DD-PBE0 on HSE06 geometries predicts that Al on Hf's site next to N on O's site in monoclinic HfO2 (space group P21/c) (charge +3, spin 1/2, on the O site with 3 Hf at a mean 2.08 Å, about C1 symmetry, nucleus: O with 1 N at 1.30 Å and 2 Hf at 2.16 to 2.38 Å, 1.3 Å from the atom with the most spin) has a ¹⁷O A_iso of -23.1 MHz, an anisotropic ¹⁷O hyperfine coupling constant b (A∥ = a + 2b) of -42.3 MHz, a nuclear quadrupole coupling constant of ¹⁷O of -11.6 MHz and a ∫(ρ↑ − ρ↓) dV over the atom's Voronoi cell of 0.236 electrons. DD-PBE0 on HSE06 geometries gives a defect pair of a vacant aluminum site and a silicon-for-aluminum substitution in alpha-Al2O3 (space group R-3c) (charge -1, spin 1/2, about C1 symmetry, nucleus: O with 3 Al at 1.77 to 1.84 Å, 2.7 Å from the atom with the most spin) a ¹⁷O A_iso of -4.78 MHz, an anisotropic ¹⁷O hyperfine coupling constant b (A∥ = a + 2b) of -3.99 MHz, a nuclear quadrupole coupling constant of ¹⁷O of 3.97 MHz and a ∫(ρ↑ − ρ↓) dV over the atom's Voronoi cell of 0.020 electrons. DD-PBE0 on HSE06 geometries predicts that P on Si's site next to interstitial F in α-quartz SiO2 (space group P3221) (charge +1, spin 1/2, about C1 symmetry, nucleus: O with 2 Si at 1.60 to 1.61 Å, 2.58 Å from the atom with the most spin) (remark: HSE06, which gave the structure, may spread the hole too far) has a ¹⁷O A_iso of -8.22 MHz, an anisotropic ¹⁷O hyperfine coupling constant b (A∥ = a + 2b) of -4.50 MHz, a nuclear quadrupole coupling constant of ¹⁷O of -5.50 MHz and a ∫(ρ↑ − ρ↓) dV over the atom's Voronoi cell of 0.022 electrons.